{"compound": "beta-Si3N4", "space_group": "P63/m", "system": "B on Si's site next to C on Si's site, charge 0, C1 symmetry", "method": "DFT (r2SCAN)", "smallest bond length r(C–N) at the defect centre [Å]": 1.343, "mean separation of the defect's boron atom from 3 neighbouring nitrogen atoms [Å]": 1.570, "net integrated spin magnetization [Bohr magnetons]": 1}
{"compound": "α-Al2O3", "space_group": "R-3c", "system": "C on O's site next to N on O's site, charge +3, C1 symmetry", "method": "DFT (r2SCAN)", "C–N bond length at the defect [Å]": 1.285, "net integrated spin magnetization [Bohr magnetons]": 0}
{"compound": "Al1 N1", "system": "interstitial C (C_i), charge state 0, Cs symmetry", "method": "PBEsol at r2SCAN's lattice", "remark": "the ground state's spin is unsure", "C–N bond length at the defect [Å]": 1.311}